Simulation summary

Q: What does r2SCAN meta-GGA give for CuAu-ordered AlGaN2 (P-4m2) (remark: doubtful: it includes the strain energy of another functional's geometry)?
A: The energy relative to the Pmn21 structure is 11.82 meV/atom.